Simulation summary

Ca₃LaH₈ (space group Pm3̄m), wavelength: 633, thickness: 10; r²SCAN, from the optical spectrum; intraband plasma frequency: 2.68 eV